First-principles data

| compound | space group | method | mean distance from Hf to its 10 nearest neighbours [Å] |
|---|---|---|---|
| ordered Hf2In0.5Ga0.5 | C2/m, no. 12 | DFT (r2SCAN) | 3.080 |